* gaseous Cu(PF3)⁺, singlet, cation of: (trifluorophosphine)copper: ωB97X-D3(BJ) Cu-P internuclear distance 2.226 angstrom
* gaseous Cu(PMe3)⁺, singlet, cation of: (trimethylphosphine)copper: ωB97X-D3(BJ) Cu-P internuclear distance 2.211 angstrom